According to PET-MAD corrected by r2SCAN, by heating in classical dynamics, rhombohedral perovskite cesium germanium bromide (temperature: 800) has a temperature of its mean structure's first change of symmetry in dynamics under a potential corrected by DFT of 625 K.